DFT results

compound, case, theory, remark, result
the reaction Rh(acac)3* + O* → Rh(CH3C(O)CHC(CH2)O)(acac)2* + OH* on Rh(111) precovered with 5.1 O per nm², "1.57 nm² cell, acac: acetylacetonate", r2SCAN+rVV10//rev-vdW-DF2, the same calculation in rev-vdW-DF2 missed its lab check on clean surfaces' barriers; the slab's lower magnetic state isn't used; the clean surface's cell may differ in width, "coverage-induced shift of the transition-state energy from its clean-surface value, both relative to the gas phase 1.57 eV"
amorphous phase of InGaZnO4 (270 K/ps quench), "O atom (neighbours Ga at 1.83 Å (which has 4 O), In at 2.15 Å (6 O), In at 2.16 Å (5 O); 2.68 Å from the defect) at interstitial H (charge -1; as H on metal; nearest metals Zn at 1.7 Å, In at 1.9 Å, Zn at 2.6 Å, Ga at 2.8 Å and Ga at 3.0 Å)", DFT (r2SCAN), "not checked against measurements; a learned potential made the glass; usually not the lowest form at this charge; without the cell's charged background, about 0.2 eV higher per unit of positive charge; with the core hole its sign may differ", initial-state O 1s core-level binding energy shift relative to the O average in the defect-free film -0.50 eV; initial-state ΔBE(O 1s) vs. the same atom without the defect -0.87 eV
amorphous oxide with a metal composition of In:Ga:Zn = 1:3:6, "O atom (neighbours Zn at 1.85 Å (which has 3 O), Zn at 1.90 Å (4 O), Zn at 1.94 Å (4 O); 2.64 Å from the defect) at an O vacancy holding one H (charge +1; as H on metal; the missing O was bonded to 1 In, 1 Ga and 1 Zn; nearest metals Ga at 2.0 Å, Zn at 2.3 Å, In at 2.7 Å, Zn at 3.3 Å and Zn at 3.5 Å)", LAK on r2SCAN geometries, such values missed their lab check; a learned potential made the glass; includes a lasting rearrangement of the glass, ¹⁷O quadrupolar coupling constant C_Q 3.74 MHz; quadrupole asymmetry parameter η 0.84
Ga2O3 in the amorphous phase, "O atom (bonded to 3 Ga; to 4 Ga without the defect; 2.19 Å from the defect) at an O vacancy (charge +2; the missing O was bonded to 3 Ga; nearest metals Ga at 2.1 Å, Ga at 2.4 Å, Ga at 3.0 Å, Ga at 3.2 Å and Ga at 3.5 Å)", HSE06 on r2SCAN geometries, such values missed their lab check; a learned potential made the glass; the structure isn't a minimum in HSE06; includes a lasting rearrangement of the glass, ¹⁷O quadrupolar coupling constant C_Q 7.01 MHz
aqueous equilibrium [Fe(H2O)6]³⁺ + C6H5O7³⁻ ⇌ [Fe(C6H5O7)(H2O)3] + 3 H2O, "ligand, in any protonation state: citrate", PBE0-D3(BJ)/SMD//B3LYP-D4 with 12 explicit outer waters, the same calculation in ωB97M-V/SMD missed its lab check; the method's mean absolute error on like measurements is 2.2 log units, log stability constant (log₁₀ K) at 25 °C 19.7
"4-atom Au cluster on clean Si(100), p(2×2) asymmetric-dimer reconstruction", "lowest form found, unreacted with the surface", rev-vdW-DF2, the same calculation in r2SCAN+rVV10 missed its lab check; may include a change of the surface itself; rests on an intact structure that is metastable against reacting with the surface, energy per atom to break the cluster up completely into isolated adatoms on the surface 0.03 eV; detachment energy of one atom to an isolated adatom 0.17 eV
"aqueous conversion of [Zn(NO3)(OH)(H2O)3] (distorted octahedral, singlet, ligand bound by 2 O) to [Zn(NO3)(OH)(H2O)4] (octahedral, singlet, ligand bound by 1 O)", "balanced by liquid water; ligand, in any protonation state: nitrate", r2SCAN-D4/SMD//B3LYP-D4 with no outer waters, not checked against measurements, Gibbs energy change under standard-state conditions at 25 °C 6.3 kJ/mol
amorphous In-Ga-Zn oxide (In:Ga:Zn = 3:1:2), "O atom (bonded to 2 In and 2 Zn; 2.77 Å from the defect) at an O vacancy holding two H (charge 0; as two H on metals; the missing O was bonded to 4 In; nearest metals In at 1.9 Å, In at 2.2 Å, In at 2.4 Å, In at 2.4 Å and Ga at 3.4 Å)", HSE06 on r2SCAN geometries, such values missed their lab check; a learned potential made the glass, ¹⁷O quadrupolar coupling constant C_Q -1.92 MHz